Computed values

gallium nitride, nitrogen–gallium divacancy (V_N–V_Ga), charge +2, spin 1, about Cs symmetry, nucleus: Ga with 4 N at 1.89 to 1.98 Å, 3.29 Å from the atom with the most spin, mean of 2 alike
functional: PBEsol on HSE06 geometries
quadrupole coupling eQVzz/h of ⁶⁹Ga: -17.5 MHz
net spin on the atom (in its Voronoi cell): 0.001 electrons